Calculated properties

SCAN predicts that a two-dimensional (2D) nanosheet of NbWTe3S has a work function of 5.1 eV.

DFT (PBEsol) gives InAlN2 (space group R3m, #160) (at 6 GPa) a softest optical mode frequency at q = 0 (negative if unstable) of 134.2 cm⁻¹.